DFT results

With vdW-DF2, we obtain for a neutral V(La) center in La1 N1 Ni1 Si1 (P4/nmm, #129) (32-atom cell, chemical potentials of the pure elements) (remark: doubtful: it includes the strain energy of another functional's geometry) a formation energy of 3.62 eV. Calculations on a neutral V(Co) center (site 2 of 3) in Co9 Mo1 Ti2 (R3m, #160) (36-atom cell, chemical potentials of the pure elements) with GGA-PBEsol yield a formation energy of 2.18 eV. With r²SCAN, we obtain for a neutral Li interstitial in NaAg2AlF6 (R-3) (30-atom cell, from the pure elements) a formation energy of -0.40 eV. With HSE, we obtain for a neutral V(O) center (next to 1 Rh) in Ba4 O6 Rh1 (I4/mmm, #139) (33-atom cell, chemical potentials of the pure elements) (remark: doubtful: it includes the strain energy of another functional's geometry) a formation energy of 1.29 eV.